{"formula": "Dy2Te5O13", "sg": "P-1", "xc": "r²SCAN+rVV10", "Pugh's ratio B/G": 1.44, "longitudinal elastic wave velocity (v_l) [km s⁻¹]": 3.78, "transverse elastic wave velocity v_t [km s⁻¹]": 2.27, "mean sound velocity v_m [km s⁻¹]": 2.51, "Debye temperature (Θ_D) [K]": 303, "minimal lattice thermal conductivity (k_min) [W/(m·K)]": 0.76}